Crystal  Symmetry  System  Method  Remark  Result
ordered IrAl0.5In0.5  P-3m1  -  r²SCAN  -  density of states within about 0.4 eV of the Fermi level 0.386 states/eV per atom
Cu3CS4  I-42m  -  HSE06  -  density of states within about 0.2 eV of the Fermi level 0.563 states/eV per atom
La2TaPt4Si3  P-4m2  -  r²SCAN  -  formation energy -1.07 eV/atom
Nb4Ir3Rh  Pmmm  -  LDA  doubtful: it includes the strain energy of another functional's geometry  formation energy -0.48 eV/atom
Ca2SbPO6  Cmcm  -  PET-OMat-S (machine-learned potential)  without LO-TO splitting  highest zone-center phonon frequency 1059 cm-1
Ba3SrNb2O9  P-3m1  +2.4% [11-20] uniaxial strain  GGA-PBEsol  -  energy relative to the unstrained cell 3.860 meV/atom; uniaxial stress, positive in tension 3.425 GPa
MgTiGe2O7  C2  -  rigid-ion Morse (force field)  -  volume 11.8 Å³/atom
MgZnAl4O8  F-43m  P = 8 GPa  HSE06  -  calculated band gap 6.77 eV
Zr3SiN  Cmcm  -  HSE06  -  volume 16.4 Å³/atom
SrAuAg  C2/m  -  SevenNet-l3i5 (machine-learned potential)  -  shear modulus (Hill average) 13.73 GPa; Young's modulus (Hill average) 37.70 GPa; Poisson's ratio (Hill average) 0.372; longitudinal speed of sound in a polycrystal 2.842 km/s; transverse speed of sound in a polycrystal 1.282 km/s; elastic Debye temperature 145.3 K
UCoGa5  P4/mmm  +2% [001] uniaxial strain  GGA-PBEsol  without LO-TO splitting  highest zone-center phonon frequency 262 cm-1
CO2  P42/mnm  -  HSE06+D3  doubtful: two programs disagree under rVV10  lattice constant a 4.338 Å
PbTa2O6  P-31m  -  MACE-MPA-0 (machine-learned potential)  -  bulk modulus 105 GPa
NbZn2Tl  P4/mmm  -  HSE06  -  formation energy 0.05 eV/atom
C2GeSi  R3m  -2% biaxial strain in the (0001) plane  r2SCAN+rVV10  -  density of states within about 0.2 eV of the Fermi level 0.198 states/eV per atom; energy relative to the unstrained cell 13.35 meV/atom; mean in-plane stress, positive in tension -9.251 GPa
Ge2PbCl7F  Cm  same cell size and shape as Ge2SnCl7F  LDA  -  calculated smallest direct gap 1.950 eV
Cs2NaVClF5  I4mm  collinear AFM, moments changing sign from one (110) plane to the next  HSE06  -  net magnetic moment 0.00 μB/atom
Sb2AlP2As  I4/mmm  -  BEEF-vdW  -  shear modulus (Hill average) 47.61 GPa; Young's modulus (Hill average) 117.2 GPa; elastic constant C11 141.9 GPa; elastic constant C12 65.44 GPa; elastic constant C13 13.17 GPa; elastic constant C33 185.4 GPa
Rb2BaCd2S4  C2/m  -  r²SCAN  doubtful  hole mass (harmonic mean over directions) 1.374 m_e
Pd2Co13  P-1  -  PET-OMat-S (machine-learned potential)  -  lowest optical phonon at the zone centre (negative if imaginary) 109.7 cm⁻¹
Na2MnSnO4  P2/m  collinear AFM, moments changing sign from one (100) plane to the next  r²SCAN  -  volume 11.8 Å³/atom
C5H8BrIN2OTe  P-1  -  HSE06+D3(BJ)  -  bulk modulus 14 GPa
Fe2GaSi  P4/mmm  -  GGA-PBEsol  -  lowest optical phonon at the zone centre (negative if imaginary) 180.3 cm⁻¹
FrCsMnF5  Pmmm  -  r²SCAN  doubtful  mean electron effective mass 8.40 m_e